{"compound": "C2SiTa", "space_group": "#186", "method": "PBEsol", "electronic DOS in a window of about ±0.4 eV centered on the Fermi energy [states/eV per atom]": 0.353}
{"compound": "CoCu4", "space_group": "#12", "system": "nickel dopant on a copper site (next to 2 Co and 10 Cu), 8.33% Ni substitution", "method": "PBEsol", "electronic DOS in a window of about ±0.4 eV centered on the Fermi energy [states/eV per atom]": 0.766, "spin polarisation of the electronic states near the Fermi level [%]": -52.23, "net spin magnetic moment per cell [μ_B]": 4.632, "maximum site-projected spin moment [μ_B]": 1.457}
{"compound": "Au2In3Sb", "space_group": "#160", "system": "zinc dopant on a gold site (next to 5 In and 3 Sb), 1/8 substitution", "method": "PBEsol", "electronic DOS in a window of about ±0.4 eV centered on the Fermi energy [states/eV per atom]": 0.358}
{"compound": "CHfN2Ti2", "space_group": "#164", "method": "optB88-vdW", "electronic DOS in a window of about ±0.4 eV centered on the Fermi energy [states/eV per atom]": 0.317}